Simulation summary

compound  symmetry  case  functional  remark  formation energy [eV]
trigonal Ta3MoSi2C6  P3m1  neutral Si-on-Mo antisite defect, relative to the pure elements, supercell of 48 atoms  r²SCAN  -  -0.4
Zr5Ti5Ge6  Amm2  neutral Ge-on-Ti antisite (8-fold site), 32-atom cell, from the pure elements  r2SCAN+SOC  doubtful: it includes the strain energy of another functional's geometry  2.3
tetragonal LaNi4Zn2  I4/mmm  neutral Ni-on-Zn antisite defect, relative to the pure elements, supercell of 28 atoms  HSE  doubtful: it includes the strain energy of another functional's geometry  0.6
AgC4NH3I  P-1  neutral C vacancy (site 4 of 4), 60-atom cell, from the pure elements  MACE-MPA-0+D3(BJ) (machine-learned potential)  -  2.4
orthorhombic PtSnS  Pca2_1  neutral Sn-on-Pt antisite defect, relative to the pure elements, supercell of 24 atoms  r2SCAN+SOC  doubtful: it includes the strain energy of another functional's geometry  2.7
monoclinic Hf3TaS4Se4  Cm  neutral Se-on-S antisite defect (site 2 of 4), relative to the pure elements, supercell of 24 atoms  r2SCAN+D3(BJ)  -  0.6
TaOCl2Br  C2/m  neutral O vacancy, 30-atom cell, from the pure elements  rVV10  doubtful  6.4
monoclinic YAg5Al7  C2  neutral Ag monovacancy (next to 4 Ag and 6 Al), relative to the pure elements, supercell of 26 atoms  r2SCAN+rVV10+SOC  doubtful: it includes the strain energy of another functional's geometry  0.8
cubic K3WS4  I-43m  neutral S-on-W antisite defect, relative to the pure elements, supercell of 32 atoms  r²SCAN  -  3.1
Sn3Si2  Imma  neutral Sn-on-Si antisite (site 1 of 2), 30-atom cell, Sn-rich  HSE  doubtful: it includes the strain energy of another functional's geometry  0.1
monoclinic Ca3Ga5  P2_1/m  neutral interstitial H atom, 32-atom host supercell, Ga-rich regime  GGA-PBEsol  -  -0.2
orthorhombic YSc2InN4  Pmmm  neutral interstitial Ar atom, relative to the pure elements, supercell of 32 atoms  PET-OMat-S+D3(BJ) (machine-learned potential)  -  8.5
tetragonal NbPt9Zn2  P4/mmm  neutral Pt monovacancy (site 4 of 4), relative to the pure elements, supercell of 24 atoms  mBEEF  doubtful: it includes the strain energy of another functional's geometry  2.0
tetragonal Pd2AuIn  P4/mmm  neutral Au monovacancy, relative to the pure elements, supercell of 32 atoms  r²SCAN  -  1.3
tetragonal NaBe4As3  P4/mmm  neutral Be monovacancy, relative to the pure elements, supercell of 64 atoms  PET-OMat-S (machine-learned potential)  -  0.5
cubic ScHfPtPd  F-43m  neutral Hf monovacancy, relative to the pure elements, supercell of 32 atoms  GGA-PBEsol  doubtful  1.1
trigonal CaMgZn2Al2  P-3m1  neutral Zn monovacancy, relative to the pure elements, supercell of 36 atoms  PET-OMAD-S (machine-learned potential)  -  1.1
tetragonal Y2ZrP3  I4/mmm  neutral Zr interstitial, relative to the pure elements, supercell of 30 atoms  r²SCAN  -  3.6
orthorhombic Sc5AsSe4  Immm  neutral As-on-Se antisite defect (site 1 of 2), relative to the pure elements, supercell of 30 atoms  r2SCAN+SOC  doubtful: it includes the strain energy of another functional's geometry  0.2
tetragonal PtPdAgGa  P4mm  neutral Pt-on-Pd antisite defect, relative to the pure elements, supercell of 32 atoms  optB88-vdW  doubtful: it includes the strain energy of another functional's geometry  0.1
ZrWN  P4/nmm  neutral N interstitial, 24-atom cell, from the pure elements  HSE  doubtful: it includes the strain energy of another functional's geometry  -3.2
hexagonal Zr3SnTe8  P6_3mc  neutral Zr monovacancy, relative to the pure elements, supercell of 24 atoms  GGA-PBEsol  -  3.2
rhombohedral Ga5Al3N4P4  R3m  neutral P monovacancy (next to 1 Al and 3 Ga), relative to the pure elements, supercell of 48 atoms  GGA-PBEsol  -  1.3
rhombohedral Mg4Ag3Sn  R-3m  neutral Mg-on-Sn antisite defect, relative to the pure elements, supercell of 32 atoms  PET-MAD-S 1.6 (machine-learned potential)  -  0.3